According to ωB97M-V//ωB97X-D3(BJ), the gas-phase reaction C6H5NH2 + Si(NH2)(OSiH3)3 → NH3 + Si(OSiH3)3(NHC6H5) (second reactant: a molecular model of an amino group on oxide; surface modeled: silicon oxynitride) (remark: not checked against measurements) has a singlet TS enthalpy relative to isolated reactants (T = 298 K) of 106.8 kJ mol⁻¹. At the PW6B95-D3(BJ)//ωB97X-D3(BJ) level, the silyl-transfer reaction SiH2Cl2 + SiHCl3 → SiH2ClSiCl3 + HCl in the gas phase (remark: not checked against measurements) shows a singlet TS enthalpy relative to isolated reactants (T = 298 K) of 244.3 kJ mol⁻¹. According to r2SCAN-D4//ωB97X-D3(BJ), the gas-phase oxidative addition Ru(Me-amd)2(CO) + NH3 → RuH(Me-amd)2(NH2)(CO) (Me-amd: N,N'-dimethylacetamidinate) (remark: the same calculation in ωB97M-V missed its lab check on activation energies) has a singlet TS enthalpy relative to isolated reactants (T = 298 K) of 60.3 kJ mol⁻¹. According to r2SCAN-D4//ωB97X-D3(BJ), the silyl-transfer reaction TaF5 + SiH2Cl2 → Ta(SiHCl2)F4 + HF in the gas phase (remark: not checked against measurements; the saddle lies below the separated products) has a singlet TS enthalpy relative to isolated reactants (T = 298 K) of 158.6 kJ mol⁻¹. At the ωB97M-V//PBE0-D3(BJ) level, the gas-phase reaction Ge(OMe)4 → GeH(OMe)3 + HCHO (remark: not checked against measurements) shows a one-step enthalpic barrier at 298 K of 271.1 kJ mol⁻¹, a single-step barrier height in Gibbs free energy at 298 K and 1 bar of 271 kJ mol⁻¹, a single-step barrier height in Gibbs free energy at 500 K and 1 bar of 270 kJ mol⁻¹ and a single-step barrier height in Gibbs free energy at 700 K and 1 bar of 268 kJ mol⁻¹. According to r2SCAN-D4//ωB97X-D3(BJ), the gas-phase oxidative addition Ir(acac) + CH3OH → IrH(CH3O)(acac) (acac: acetylacetonate) (remark: the same calculation in ωB97M-V missed its lab check on activation energies) has a singlet TS enthalpy relative to isolated reactants (T = 298 K) of -89.4 kJ mol⁻¹. At the r2SCAN-D4//ωB97M-V level, the gas-phase reaction Cu(OiPr) → Cu(OH) + propene (remark: not checked against measurements) shows a one-step enthalpic barrier at 298 K of 199.3 kJ mol⁻¹. According to ωB97M(2)//PBE0-D3(BJ), the gas-phase reaction Si(OiPr)4 + H2O → Si(OH)(OiPr)3 + iPrOH (remark: not checked against measurements; the barrier from the reactants' complex may be much higher) has a single-step enthalpy barrier at 298 K from separated reactants of 93.1 kJ mol⁻¹.